When an ordered monolayer of the thiol C11H25NS (R-SH → RS* + H*, R = 11-aminoundecyl, H* on a surface anion) on bare wurtzite ZnO(10-10) is calculated with BEEF-vdW on rev-vdW-DF2 geometries (remark: this kind of calculation missed its lab check), the surface coverage that minimizes the energy per molecule (out of 2.98, 3.98 and 4.47) is 2.98 molecules/nm². We ran ωB97X-D3(BJ) on gaseous Mo(vtms)(CO)5⁺ (doublet, cation of: pentacarbonyl(vinyltrimethylsilane)molybdenum) and found that its lowest spin population on any one carbonyl ligand from Hirshfeld analysis is 0.00 and its maximum Hirshfeld spin on an individual carbonyl ligand is 0.10. When the reaction Ir(CH2CHCHCH2)(Cp)* → Ir(CH2CHCHCH2)* + (Cp)* on Ir(111) precovered with 1.9 (Cp) per nm² (1.61 nm² cell) is calculated with optB88-vdW//rev-vdW-DF2 (remark: the same calculation in rev-vdW-DF2 missed its lab check on clean surfaces' barriers; the layer has a lower arrangement that the search missed; any barrier to entering the layer is left out; DFT didn't follow the whole path), the apparent activation barrier, referenced to the gas-phase reactant is -0.06 eV. We ran G0W0@ωB97X-D3(BJ)//ωB97X-D3(BJ) on gaseous BMe3(PMe3) (name: trimethyl(trimethylphosphine)boron) and found that its IE of occupied level 7, numbered from the top with degenerate levels merged is 14.9 eV, its IE of occupied level 8, numbered from the top with degenerate levels merged is 15.5 eV, its IE of occupied level 9, numbered from the top with degenerate levels merged is 16.1 eV and its IE of occupied level 10, numbered from the top with degenerate levels merged is 18.7 eV. We ran GGA-PBEsol on Mg diffusion along the Σ5 (001) twist grain boundary in fcc Cu (remark: the same calculation in r2SCAN missed its lab check) and found that its E<sub>m</sub>(Mg_i) along [310], interstitial or interstitialcy is 0.89 eV and its E<sub>m</sub>(Mg_i) along [-130], interstitial or interstitialcy is 0.89 eV. When interstitial F in TiTaN2 (space group I41/amd) (under 1 bar of F2, if no compound forms) is calculated with PBEsol on rescaled r2SCAN geometries (remark: not checked against measurements; the real crystal is probably full of vacancies, unlike this ideal one), the log10 of the fluorine solubility (atoms per host atom) at 100 °C is -33.6, the log10 of the fluorine solubility (atoms per host atom) at 400 °C is -20.4 and the log10 of the fluorine solubility (atoms per host atom) at 800 °C is -14.2. When SiH3SiH2SiH2 adsorbed on Si-terminated MnP-type RhSi(011) (axes b < a < c) precovered with 4.4 CH2CHCH2 per nm² (1.58 nm² cell) is calculated with RPBE//rev-vdW-DF2 (remark: the same calculation in rev-vdW-DF2 missed its lab check on clean surfaces; a bond is so stretched that an adsorbate may be little more than its pieces; the layer rearranges into a higher form than its reference, and a lower one may exist), the formation energy with SiH<sub>4</sub>(g) and H<sub>2</sub>(g) as reference states is 0.50 eV and the adsorption energy penalty vs. the clean surface (positive = weaker binding) is 0.97 eV. When a Zn atom (neighbours O at 1.87, 1.94 and 2.00 Å; nearest metal In at 2.96 Å; 2.36 Å from the defect) at an O vacancy with one H 2.7 Å away (charge 0; as H on metal; the missing O was bonded to 3 In; the metals nearest to the vacant site are In at 1.7 Å, Zn at 2.4 Å, In at 2.5 Å, Zn at 2.5 Å and Zn at 3.2 Å) in amorphous In-Zn oxide (In:Zn = 2:1) is calculated with HSE06 on r2SCAN geometries (remark: a learned potential made the glass; the structure isn't a minimum in HSE06; it may ionize in a larger cell; this form is never the stable one in HSE06), the s-orbital spin population in the atom's PAW sphere is -0.002 electrons, the p-electron spin moment of the atom within its PAW sphere is 0.010 electrons and the d spin density integrated over the atom's PAW sphere is 0.016 electrons. We ran r2SCAN on HSE06 geometries on the C-N pair (C<sub>O</sub>–N<sub>O</sub>) in ordered Hf<sub>0.5</sub>Zr<sub>0.5</sub>O<sub>2</sub> (space group Pc) (polar orthorhombic phase, Hf and Zr in alternate (001) planes, charge 0, spin 1/2, on the O site with 2 Hf and 2 Zr at a mean 2.19 Å and the O site with 2 Hf and 2 Zr at a mean 2.19 Å, about C1 symmetry, nucleus: Hf with 6 O at 2.02 to 2.22 Å and 1 N at 2.41 Å, 3.63 Å from the atom with the most spin) (remark: the isotropic part lacks core polarization) and found that its isotropic hyperfine coupling constant of ¹⁷⁷Hf is 34.2 MHz and its dipolar ¹⁷⁷Hf hyperfine coupling constant T (A∥ = a<sub>iso</sub> + 2T) is 1.84 MHz. We ran RPBE ΔSCF on r2SCAN+rVV10 geometries on a Cl atom (bonded to Si and Co of the surface) of reacted GaCl3 (split into Cl2Ga (on Co and Si) and Cl (on Co and Si)) on clean CoSi<sub>2</sub>(111) with the surface stacking sequence Si/Co/Si (coverage 0.91 per nm²) (remark: its lab check passed, but had no case like this; other products may be lower) and found that its Cl 2p3/2 core-level binding energy (CLBE, Fermi-level reference, aligned to one measured peak) is 198.81 eV. We ran rev-vdW-DF2 on r2SCAN+rVV10 geometries on lone Li adatom on a suspended 1H-MoS<sub>2</sub> sheet, one layer thick, strained 6% in biaxial tension, with two nearest S vacancies on opposite surfaces (remark: the same calculation in r2SCAN+rVV10 missed its lab check) and found that its −ΔE<sub>ads</sub> at the most stable site, relative to the free atom is 2.78 eV, its energy of the transition state for crossing the sheet, with the free atom as zero is -1.08 eV, its energy of the lowest-energy site referenced to the adatom on the pristine sheet is -0.23 eV and its energy relative to an adatom on the pristine sheet at the transition state for passing through is 1.46 eV. When CF<sub>2</sub> adsorbed on bare tetragonal SrTiO<sub>3</sub>(001) with SrO termination (coverage 0.83 per nm², intact) is calculated with r2SCAN+rVV10 (remark: not checked against measurements; partly dissociated, with a bond stretched by over 18%; the real surface's reconstruction is left out; at best metastable, as a reacted form is lower in r2SCAN+rVV10), the adsorption energy, defined as E(adsorbate/surface) − E(surface) − E(free adsorbate) is -3.04 eV.